First-principles data

| formula | symmetry | system | theory | remark | result |
|---|---|---|---|---|---|
| In-Ga-Zn oxide (amorphous, 2:1:1 metal atomic ratio) | - | O atom (bonded to 1 In and 2 Zn at 1.88 to 2.09 Å), quenched structure 3, no defects | LAK on r2SCAN geometries | such values missed their lab check; a learned potential made the glass | quadrupole coupling C_Q of ¹⁷O 3.81 MHz |
| monoclinic hafnium(IV) oxide | P21/c | Ti_Hf defect, lowest-energy configuration for each charge state | HSE | the supercell may bias an open shell's anisotropy; not checked against measurements | change in formation energy at a hydrostatic volume change of -1.5% (charge -1, Fermi level at the valence band top) -18 meV; change in formation energy at a hydrostatic volume change of +1.5% (charge -1, Fermi level at the valence band top) 35 meV; change in formation energy at -2% biaxial strain in the (001) plane (charge -1, Fermi level at the valence band top) -10 meV; change in formation energy at +2% biaxial strain in the (001) plane (charge -1, Fermi level at the valence band top) 14 meV; change in formation energy at -1% strain under uniaxial stress along [100] (charge -1, Fermi level at the valence band top) 27 meV; change in formation energy at +1% strain under uniaxial stress along [100] (charge -1, Fermi level at the valence band top) -30 meV |
| beta-IrSn4 | - | r2SCAN lattice parameters and atomic positions | r2SCAN + spin-orbit coupling | - | product ρλ of resistivity and mean free path (constant mean free path, along a) 22.7 ×10⁻¹⁶ Ω m²; product ρλ of resistivity and mean free path (constant mean free path, along c) 32.1 ×10⁻¹⁶ Ω m²; product ρλ of resistivity and mean free path (constant mean free path, from the conductivity's mean over directions) 25.1 ×10⁻¹⁶ Ω m² |
| the reaction W(C2H4)Br* → W(C2H4)* + Br* on W(110) | - | - | harmonic transition-state theory on optB88-vdW//rev-vdW-DF2 | the same calculation in rev-vdW-DF2 missed its lab check on barriers | log10 of the forward rate constant in s⁻¹ (200 °C) 7.1; log10 of the forward rate constant in s⁻¹ (300 °C) 8.1; log10 of the forward rate constant in s⁻¹ (400 °C) 8.7; log10 of the backward rate constant in s⁻¹ (300 °C, per site at unit coverages) 11.4 |
| t-phase (P42/nmc) ZrO2 with Si dopants on 6.25% of cation sites filling adjacent cation planes in turn, planes normal to c in the polar phase | - | relaxed lattice, Zr30Si2O64 simulation cell | r²SCAN | not checked against measurements | shortest edge of the pseudocubic cell 5.073 Å; middle edge of the pseudocubic cell 5.077 Å; longest edge of the pseudocubic cell 5.230 Å |
| beta-Si3N4 | P63/m | Pt on Si's site, net spin 0 μB at charge 0 and 1 μB at charge -1 | r²SCAN | a lower electronic state was found; such values missed their lab check | relaxation energy (charge 0, from the geometry of charge -1) 0.73 eV; Huang Rhys factor (charge 0, from the geometry of charge -1) 24; effective phonon energy (charge 0, along the 0/-1 configuration coordinate) 23 meV; relaxation energy (charge -1, from the geometry of charge 0) 0.74 eV; Huang Rhys factor (charge -1, from the geometry of charge 0) 23; effective phonon energy (charge -1, along the 0/-1 configuration coordinate) 25 meV |
| gaseous ZnH(OSiMe3)⁻ | - | doublet, anion of: hydrido(trimethylsiloxo)zinc | ωB97X-D3(BJ) | - | Zn-H distance (center to ligand) 1.641 Å; Zn-O distance 1.928 Å; H-Zn-O angle 119 degrees |
| the gas-phase dissociative electron attachment e⁻ + CH2FCl → CH2F⁻ + Cl | - | - | CCSD(T)//ωB97X-D3(BJ) | not checked against measurements | thermochemical threshold energy at 0 K 3.37 eV |
| Cl-terminated Si(100)-(2×1) (one Cl per dimer atom) | - | Si atom (in SiH3; bonded to 3 H, and to Si of the surface) of reacted Si2H6 (split into ClH3Si (with Cl from the slab, with no bond to the surface) and SiH3 (on Si)), adsorbate coverage of 0.85 per nm² | r2SCAN ΔSCF on r2SCAN+rVV10 geometries | its lab check passed, but had no case like this; other products may be lower | core-level Si 2p3/2 binding energy (from the vacuum level of the adsorbate-free surface, calibrated to one measured line) 105.31 eV; core-level Si 2p3/2 binding-energy shift (relative to the substrate's own line) 0.38 eV; initial-state part of the Si 2p3/2 shift (relative to the substrate's own line) -0.70 eV; final-state (screening) part of the Si 2p3/2 shift (relative to the substrate's own line) 1.08 eV |
| gas-phase electron-impact dissociative ionization GeCl2(PH3) + e⁻ → Cl⁺ + GeCl(PH3) + 2e⁻ | - | - | ωB97M-V//ωB97X-D3(BJ) | not checked against measurements | thermochemical threshold energy at 0 K 16.93 eV |
| aqueous conversion of [Zr(O2)(H2O)6]²⁺ (distorted dodecahedral, singlet, ligand bound by 2 O) to [Zr(HO2)(OH)(H2O)4]²⁺ (pentagonal bipyramidal, singlet, ligand bound by 1 O and 1 OH, protonated at coordinated O) | - | balanced by liquid water; ligand, in any protonation state: peroxide | LC-ωPBE-D3(BJ)/SMD//B3LYP-D4 with no outer waters | not checked against measurements | standard Gibbs energy change at 25 °C 1.2 kJ/mol |
| 180° domain boundary on (10-10) in wurtzite AlN | - | (10-10) inversion domain boundary, IDB* structure, εxx = εyy = +2% with z ∥ c | r²SCAN | not checked against measurements | wall energy 222 mJ/m²; barrier for the whole wall to move one step 434.4 mJ/m²; change in polarization across the wall 251.0 μC/cm² |
| EI fragmentation LiI + e⁻ → I⁺ + Li + 2e⁻ in the gas phase | - | - | PBE0-D3(BJ)//ωB97X-D3(BJ) | not checked against measurements | thermochemical threshold energy at 0 K 13.76 eV |
| gas-phase reaction AlH(N(CH3)2)2 → Al(N(CH3)2)2 + H | - | - | a collision-limit estimate on ωB97M(2)//PBE0-D3(BJ) with Lindemann falloff | not checked against measurements | log10 of an upper bound on the rate constant in s⁻¹ (300 °C, in 100 Pa of N2) -16.6 |
| the gas-phase reaction Si(CH3)3(OH) → Si(CH2)(CH3)2 + H2O | - | - | transition-state theory on ωB97M-V//PBE0-D3(BJ) with Lindemann falloff | this method missed its lab check on main-group rates; the saddle lies below the separated products | log10 of the rate constant in s⁻¹ (300 °C, in 100 Pa of N2) -14.3 |
| the aqueous cleavage of the Si-O bond of Si(OSiH3)3-OSiH3 (a cluster model of SiO2) by acid hydrolysis with H3O⁺ | - | 3 further explicit waters, etchant at 1 mol/L, a second alternative to the lowest path found, associative path | ωB97M-V/SMD//B3LYP-D4 | this method missed its lab check; probably too high, as the hydronium must stay beside the bond | Gibbs energy barrier at 25 °C (largest rise from the reactants or any minimum reached first) 102.8 kJ/mol |
| reaction Mo(C2H5)Cp2Cl* → Mo(C2H4)Cp2Cl* + H* on Mo(110) | - | - | harmonic transition-state theory on r2SCAN+rVV10//rev-vdW-DF2 | the same calculation in rev-vdW-DF2 missed its lab check on barriers; the barrier may be far too high, as the path may not begin at the reactant's lowest pose; only an estimate, as no saddle converged | log10 of the forward rate constant in s⁻¹ (200 °C) 9.3; log10 of the forward rate constant in s⁻¹ (300 °C) 10.0; log10 of the forward rate constant in s⁻¹ (400 °C) 10.4 |
| gaseous NbCl3⁻ | - | quartet, anion of: niobium trichloride | r2SCAN-D4//ωB97X-D3(BJ) | the doublet is spin-contaminated, so the true gap may differ much | electronic energy of the doublet relative to the quartet 0.44 eV |
| Ru(0001) surface with adsorbed Ru(acac)(CO) | - | acac: acetylacetonate | RPBE//rev-vdW-DF2 | the same calculation in rev-vdW-DF2 missed its lab check | formation energy (against Ru(s), CH4(g), H2O(g) and H2(g)) 7.87 eV |
| a-InGaZnO4 cooled at a rate of 3 × 10¹² K/s | - | O atom (bonded to 3 In and 1 Ga; 3.05 Å from the defect) at an O vacancy (charge 0; the missing O was bonded to 1 In, 1 Ga and 2 Zn; nearest metals Zn at 1.7 Å, Ga at 1.8 Å, Zn at 2.3 Å, In at 2.4 Å and Zn at 2.9 Å) | LAK on r2SCAN geometries | such values missed their lab check; a learned potential made the glass | quadrupole coupling C_Q of ¹⁷O -1.78 MHz |
| Al in place of one Ru atom 1.3 Å below the Al-terminated RuAl(100) surface | - | - | r2SCAN+rVV10 on rescaled rev-vdW-DF2 geometries | the same calculation in rev-vdW-DF2 missed its lab check on pure metals | substitution energy (Al taken from solid Al, Ru returned to solid Ru) 1.10 eV; segregation energy (from the like site 4.3 Å deep, negative if this site is favored) 1.06 eV |
| pristine Cu(111) | - | Cl atom (in CH3Cl2Si; bonded to Si) of reacted SiMeCl3 (split into CH3Cl2Si (on Cu) and Cl (on Cu)), adsorbate coverage of 1.14 per nm² | r2SCAN+rVV10 | other products may be lower | bond length Cl-Si 2.10 Å; height above the adsorbate-free surface's top heavy atom 3.0 Å |
| CH2CCHCCH on the mixed aluminum/cobalt-terminated CoAl (110) surface | - | - | r2SCAN+rVV10//rev-vdW-DF2 | the same calculation in rev-vdW-DF2 missed its lab check on binding energies; the slab's lower magnetic state isn't used | harmonic free energy of adsorption at 10 Pa (200 °C) -3.52 eV; harmonic free energy of adsorption at 10 Pa (300 °C) -3.20 eV; harmonic free energy of adsorption at 10 Pa (400 °C) -2.89 eV |
| splitting of SiH3OH* into SiH3* and OH* on the Mo5Si3(110) surface with silicon as the outermost layer | - | - | harmonic transition-state theory on RPBE//rev-vdW-DF2 | - | log10 of the forward rate constant in s⁻¹ (200 °C) -2.0; log10 of the forward rate constant in s⁻¹ (300 °C) 0.6; log10 of the forward rate constant in s⁻¹ (400 °C) 2.3; log10 of the backward rate constant in s⁻¹ (300 °C, per site at unit coverages) -0.6; log10 of the reaction probability per collision from the gas (300 °C) -10.7 |
| rutile germanium(IV) oxide | P42/mnm | Hf_Ge defect, lowest-energy configuration for each charge state | DD-r2SCAN | not checked against measurements | relaxation volume (charge 0) 10.3 Å³; slope of the formation energy with tensile biaxial strain in the (001) plane (charge 0) -180 meV/%; slope of the formation energy with tensile strain under uniaxial stress along [100] (charge 0) -47 meV/% |
| an O vacancy near the interface of monoclinic ZrO2(001) on amorphous SiO2 | - | 4.9 Å into the amorphous SiO2 from interface 1, at a site bonded to 2 Si | HSE | one site in one model; a metastable level; this method missed its lab check; includes rebonding | vertical level above valence band of monoclinic ZrO2 (charge +1 to 0) 3.65 eV; relaxation energy after the vertical transition (charge +1 to 0) 2.40 eV; mass-weighted displacement ΔQ between the charge states (+1/0) 4.1 amu^½ Å |
| NaPd3Si2 | Imm2 | r2SCAN-relaxed structure, c < a < b | LAK + Boltzmann transport with a constant mean free path | the same calculation in r2SCAN missed its lab check | apparent carrier density from the size of the mean Hall coefficient at 295 K 1.09 ×10²² cm⁻³; Hall mobility at 295 K per nm of mean free path 1.83 cm²/(V s) |
| In-Ga-Zn oxide (amorphous, 1:2:1 metal atomic ratio) | - | Ga atom (bonded to 5 O; 2.72 Å from the defect) at an O vacancy (charge 0; the missing O was bonded to 1 Ga and 3 Zn; nearest metals Zn at 1.5 Å, Zn at 1.6 Å, Zn at 1.6 Å, Ga at 2.7 Å and In at 3.5 Å) | r²SCAN | not checked against measurements; a learned potential made the glass; with the core hole its sign may differ | initial-state Ga 1s binding-energy shift (relative to its element's mean in the defect-free film) -0.16 eV; initial-state Ga 1s binding-energy shift (relative to the same atom without the defect) 0.40 eV |
| substitutional Pt at a top-layer Ni site of the Ni-terminated δ-Ni2Si(100) surface | - | axes chosen so that b < a < c | r2SCAN+rVV10 on rescaled rev-vdW-DF2 geometries | the same calculation in rev-vdW-DF2 missed its lab check on pure metals; the clean slab may be magnetic; run without spin, though it may be magnetic | substitution energy (Pt taken from solid Pt, Ni returned to ferromagnetic solid Ni) -0.42 eV |
| Pca2₁ HfO2 with 6.25% Sr on cation sites, compensated by vacancies on 3.12% of O sites | - | (111) film, 0% biaxial strain, Hf30Sr2O62 SQS cell, single domain, axis 1 = long axis, axis 3 ∥ P (fluorite reference) | r2SCAN+rVV10 | not checked against measurements | piezoelectric constant d33,f of a clamped film (along its normal) -3.24 pm/V |
| lone aluminum (Al) atom on free-standing monolayer h-BN with a six-atom vacancy cluster forming one ring | - | - | r2SCAN+rVV10 | this method missed its lab check | binding energy (at its deepest site, against the free atom, positive if bound) 5.59 eV; energy relative to bulk Al (at its deepest site) -1.85 eV; energy relative to an adatom on the pristine sheet (at its deepest site) -5.29 eV |
| aqueous conversion of [Ni(C2H4O7P2)(H2O)4]²⁻ (octahedral, triplet, ligand bound by 2 phosphoryl O, protonated at alcohol O) to [Ni(C2H4O7P2)(H2O)3]²⁻ (square pyramidal, triplet, ligand bound by 2 phosphoryl O, protonated at alcohol O) | - | balanced by liquid water; ligand, in any protonation state: 1-hydroxyethane-1,1-diphosphonate | LC-ωPBE-D3(BJ)/SMD//B3LYP-D4 with no outer waters | not checked against measurements | standard Gibbs energy change at 25 °C 13.6 kJ/mol |